Simulation summary

Crystal & Space group & Functional & Result \\
\hline
triclinic Lu$_{6}$O$_{18}$Sc$_{5}$Tl & No. 1 & hybrid DFT (HSE06) & E$_{f}$ -3.38 eV per atom \\
Y2MnFe3 & R-3m & DFT (r2SCAN) & mass density 6.42 g/cm3; signed distance to the hull of all other phases (positive above) 98 meV per atom; cohesive energy 4.18 eV per atom; D(E$_{F}$) 0.84 per eV per atom \\